Calculated properties

At the r2SCAN+U level, the (001) surface of SrCaCo(PO4)2 (P-1) (ending in Co over O) shows a surface energy of 0.63 J/m².
According to DFT-r2SCAN, the (100) surface plane of BiAgF4 (P4/mmm, no. 123) (half a layer of BiF2 termination above AgF2) has a surface energy of 0.43 J/m².
At the r2SCAN+rVV10 level, the (110) surface plane of Bi3Se2S2 (C2/m, no. 12) (Se termination above Bi) shows a surface energy of 0.15 J/m².
According to r2SCAN+U, the (100) surface of Ca2Mn3O8 (C2/m) (ending in Ca over 4 O) has a surface energy of 1.12 J/m².
According to DFT-r2SCAN, the (100) surface plane of RuYSi (Pnma, no. 62) (Y termination above Ru) has a surface energy of 1.85 J/m².
At the r2SCAN+rVV10 level, the (11-1) surface plane of BaSb2F8 (C2/m, no. 12) (F termination above 2 F) shows a surface energy of 0.25 J/m².
At the r2SCAN+rVV10 level, the (10-10) surface of Y2PTe (P63/mmc) (ending in Te (out of Y2Te) over 2 Y (out of Y2Te) and 2 P) shows a surface energy of 1.07 J/m².
At the DFT-r2SCAN level, the (130) surface of SrBiO2Br (Cmcm) (ending in BiO2Br over Sr) shows a surface energy of 0.45 J/m².
According to DFT-r2SCAN, the (100) surface of sulvanite-type Cu3TaS4 (P-43m) (ending in half a plane of Cu over 2 S) has a surface energy of 0.49 J/m².
According to DFT-r2SCAN, the (11-2) surface plane of La6N3SeS2 (C2/m, no. 12) (3 La termination above N3SeS2) has a surface energy of 0.62 J/m².
According to DFT-r2SCAN, the (0001) surface plane of Al4Co2Mn (R-3m, no. 166) (Al termination above Co) has a surface energy of 1.92 J/m².
At the r2SCAN+rVV10 level, the (130) surface plane of Fe2CsSe3 (Cmcm, no. 63) (Se termination above Se) shows a surface energy of 0.28 J/m².
At the r2SCAN+rVV10 level, the (001) surface of InGaBi2 (I-42d) (ending in half a plane of Bi over InGa) shows a surface energy of 0.58 J/m².
At the r2SCAN+U level, the (10-10) surface plane of Ni3Zn2O8 (P6_3mc, no. 186) (2 O termination above Zn2NiO) shows a surface energy of 2.00 J/m².
At the DFT-r2SCAN level, the (101) surface of FeCu2Al7 (P4/mnc) (ending in CuAl over Al) shows a surface energy of 1.44 J/m².
At the DFT-r2SCAN level, the (100) surface of TiIrGe (Pnma) (ending in Ti over Ir) shows a surface energy of 1.77 J/m².
At the DFT-r2SCAN level, the (100) surface plane of AlGd (Cmcm, no. 63) (Gd termination above 2 Al) shows a surface energy of 1.29 J/m².
At the r2SCAN+rVV10 level, the (21-30) surface plane of cesium magnesium bromide (P6_3/mmc, no. 194) (half a layer of Br termination above Br (out of CsBr), Cs (out of CsBr), half a layer of Br and 2 Mg) shows a surface energy of 0.24 J/m².
At the DFT-r2SCAN level, the (010) surface of LuNiO3 (P21/c) (ending in 2 O over Lu) shows a surface energy of 1.64 J/m².
According to DFT-r2SCAN, the (20-1) surface plane of VNb2C2 (C2/m, no. 12) (Nb termination above NbC2) has a surface energy of 2.07 J/m².
According to DFT-r2SCAN, the (101) surface plane of rubidium ruthenate (Pnma, no. 62) (2 O termination above Rb) has a surface energy of 0.26 J/m².
According to r2SCAN+rVV10, the (010) surface plane of Al2Sr5As6 (Pbam, no. 55) (half a layer of Sr termination above Sr and As) has a surface energy of 0.88 J/m².
According to DFT-r2SCAN, the (001) surface plane of Rh2BaSi9 (C2/c, no. 15) (Si termination above 2 Si) has a surface energy of 1.23 J/m².
At the DFT-r2SCAN level, the (0001) surface plane of SrSiTeO6 (P312, no. 149) (half a layer of Sr termination above 3 O) shows a surface energy of 1.15 J/m².